Computed values

formula & symmetry & case & theory & formation enthalpy [eV] \\
\hline
monoclinic Ta₂ScLuO₈ & P2, No. 3 & neutral vacant tantalum site (VTa) (site 1 of 2), 24-site supercell, all Δμ = 0 relative to the elemental phases & DFT (PBEsol) & 15.35 \\
ScZrZn2 & Fm-3m & neutral Zr-on-Sc antisite, 32-atom cell, from the pure elements & MACE-MPA-0 (machine-learned potential) & 0.08 \\